First-principles data

| formula | symmetry | system | method | remark | γ_surf [J m-2] |
|---|---|---|---|---|---|
| (001) CsHgBrI2 surface | P21/m | 8.2 Å thin film | LDA | doubtful: it includes the strain energy of another functional's geometry | 0.07 |
| (001) Pd6Au5Ag surface | P2/m | 20.6 Å thin film | HSE12s | doubtful: it includes the strain energy of another functional's geometry | 1.03 |
| alpha-Cu3V2O8 | P-1 | (001) surface, 6.1 Å film | r²SCAN | - | 0.58 |
| (100) Mg3ZnAl surface | C2/m | 10.4 Å thin film | GGA-PBEsol | - | 0.69 |
| BaCuAlSi2 | I-4m2 | (100) surface, 6.5 Å film | vdW-DF3-opt1 | doubtful: it includes the strain energy of another functional's geometry | 0.98 |
| TiNb2Mo3 | Cmm2 | (010) surface, 9.0 Å film | r²SCAN | - | 2.56 |
| (100) AgSnBi surface | I4mm | 8.4 Å thin film | r²SCAN | - | 0.42 |
| (101) RhAuIn4 surface | P4/mmm | 11.1 Å thin film | SevenNet-0 (machine-learned potential) | - | 0.50 |
| MgSc6Ir5 | Immm | (001) surface, 20.6 Å film | r2SCAN+SOC | doubtful: it includes the strain energy of another functional's geometry | 1.88 |
| (001) Ni2SeTe2 surface | P-1 | 9.9 Å thin film | HSE | doubtful: it includes the strain energy of another functional's geometry | -0.07 |
| (100) ordered In0.4Ga0.4Al0.2As surface | I-4m2 | 8.2 Å thin film | vdW-DF3-opt1 | doubtful: it includes the strain energy of another functional's geometry | 0.70 |
| (110) Pt3PdNi4 surface | P4mm | 9.5 Å thin film | optB88-vdW | doubtful: it includes the strain energy of another functional's geometry | 2.32 |
| Mg4IrPtIn2 | P-6m2 | (11-20) surface, 6.9 Å film | GGA-PBEsol | - | 1.11 |
| (001) Ta5Nb6Pd surface | Immm | 20.6 Å thin film | r²SCAN | - | 2.66 |
| (11-20) CrRh3 surface | P-6m2 | 5.3 Å thin film | r²SCAN | - | 2.82 |
| Zr3Ir2RhGa3 | P-62m | (10-10) surface, 18.6 Å film | rev-vdW-DF2 | doubtful: it includes the strain energy of another functional's geometry | 2.28 |
| (100) Bi2Se2Te surface | Immm | 12.7 Å thin film | GGA-PBEsol | - | 0.31 |
| (010) In5Se surface | Cm | 7.7 Å thin film | GGA-PBEsol | doubtful: the cells may differ in a second way, such as a distortion that only some of them made, so their differences needn't come from the stated change | 0.37 |
| (100) MnFe3Co surface | Imm2 | 4.8 Å thin film | GGA-PBEsol | doubtful: the cells may differ in a second way, such as a distortion that only some of them made, so their differences needn't come from the stated change | 3.22 |
| HfNiP | Pnma | (010) surface, 7.3 Å film | GGA-PBEsol | - | 2.36 |
| (001) Sn4OF6 surface | P212121 | 8.0 Å thin film | BLYP | doubtful: it includes the strain energy of another functional's geometry | 0.05 |
| HfCoAl | P-62m | (10-10) surface, 5.9 Å film | LDA | doubtful: it includes the strain energy of another functional's geometry | 2.67 |
| (100) ordered Hf0.5Zr0.5Ga surface | I-4m2 | 9.6 Å thin film | r²SCAN | - | 2.15 |
| (001) YZr5In6 surface | Immm | 13.4 Å thin film | r2SCAN+D3(BJ)-ATM | doubtful: it includes the strain energy of another functional's geometry | 1.55 |
| (110) PdAgZn2 surface | Fm-3m | 6.5 Å thin film | HISS | doubtful: it includes the strain energy of another functional's geometry | 1.07 |
| (11-20) FrLuS2 surface | R-3m | 9.9 Å thin film | HSE | - | 0.49 |
| (001) BaMgO2 surface | Pnma | 6.0 Å thin film | vdW-DF | doubtful: it includes the strain energy of another functional's geometry | 1.10 |
| (100) Mg2ZnSSe2 surface | Cmc21 | 12.3 Å thin film | HISS+SOC | doubtful: it includes the strain energy of another functional's geometry | 0.52 |
| (100) Si4CGe3 surface | I-42m | 13.1 Å thin film | r2SCAN+SOC | doubtful: it includes the strain energy of another functional's geometry | 1.53 |
| (110) TiNb surface | I4/mmm | 14.7 Å thin film | GGA-PBEsol | - | 2.13 |
| (110) ScTi2Sb surface | Cmcm | 7.8 Å thin film | r²SCAN | - | 1.89 |
| (11-20) CuPt-ordered InP0.5As0.5 surface | - | 6.3 Å thin film | r²SCAN | - | 0.68 |